DFT results

Calculations on tetragonal Ag₂MnPt (P4/mmm) (P = 2.5 GPa) with r²SCAN yield a unit-cell parameter a of 3.902 angstrom, a length of lattice vector c of 4.165 angstrom, a ρ_calc of 12.20 g/cm^3, a mean distance to the closest neighbouring atom of 2.759 angstrom and an average of the 12 shortest interatomic distances from the Ag site of 2.822 angstrom.
With r2SCAN+rVV10, we obtain for rhombohedral Bi₂PbS₄ (R3̄m) a formation energy per atom of -0.54 eV per atom.
With RPA@r2SCAN, we obtain for cubic antiperovskite Ca₃GeO (Pm3̄m) a formation energy per atom of -1.67 eV per atom.
Calculations on rhombohedral AsBa₂GaPd₆ (R3̄m) (uniaxially strained by -1.5% along [0001], zero transverse strain) with r2SCAN+rVV10 (remark: doubtful: the average over energy may be far from the value at the Fermi level itself, and can even change the other way) yield a density of electronic states g(E) within roughly 0.2 eV on either side of the Fermi level of 0.281 states/eV per atom.